CsTlZn₂Sb₂ in P3̄m1, (112̄0)-oriented surface, film 9.0 angstroms in thickness by HSE06 hybrid DFT => ionization potential (IP) 3.86 eV
MnCoNi2 in I4/mmm, (100) surface, 5.2 Å film by DFT-LDA => electronic density of states near the Fermi level (within about 0.2 eV) 1.513 states/eV per atom, spin polarization around the Fermi energy -15.40 %, largest local spin magnetic moment μ_spin 3.611 μ_B
KScSe₂, film with its surfaces parallel to the (112̄0) planes, thickness ≈ 14 Å, indices referred to the ordered cell by HSE12 => theoretical minimum direct band gap 2.763 eV
La₁₂Y₃Sc in P4/mmm, neutral interstitial La (Laᵢ), 32-site supercell by MS1 => electronic density of states near the Fermi level (within about 0.4 eV) 1.356 states/eV per atom
ZrCu₂Ga in P6₃/mmc, Ti substituting for Zr (TiZr), substitution level 1/8 by r2SCAN meta-GGA => unit-cell edge length a 4.156 Å, unit cell dimension c 8.003 Å, average distance from the dopant site to its 8 nearest neighbors 2.663 Å, per-atom volume change ΔV/V0 -1.041 %
NbSe₂ in P6̄m2, Sr substituting for Nb (SrNb) (site 1 of 3), substitution level 1/12 by rVV10 => substitution energy E_sub 0.24 eV
CaPb₂SnTe₄ in P2/m, neutral Sn on the Te site (SnTe) (next to 1 Ca, 3 Pb and 2 Sn), 32-atom supercell, referenced to the pure elements by DFT (PBEsol) (remark: doubtful) => defect formation enthalpy ΔHf 2.04 eV
Sc₄As₃S in Cmmm, neutral S monovacancy (VS), 32-site supercell by optB88-vdW => electronic density of states near the Fermi level (within about 0.4 eV) 0.311 states/eV per atom
Ca₅LaN₄ in C2/m, (010)-oriented surface, film 7.2 angstroms in thickness by r2SCAN meta-GGA => electronic density of states near the Fermi level (within about 0.2 eV) 0.278 states/eV per atom
InVSe₂ in P6̄m2, (112̄0)-oriented surface, film 4.9 angstroms in thickness by HISS (remark: doubtful) => theoretical minimum direct band gap 0.837 eV
Bi2In2Sb2Te9, sheet by vdW-DF-cx => electron affinity 4.71 eV
Zr₂Ti₅N₇ in R3̄m, Pb substituting for Ti (PbTi) (site 3 of 3), 20% Pb substitution by r2SCAN meta-GGA => electronic density of states near the Fermi level (within about 0.4 eV) 0.289 states/eV per atom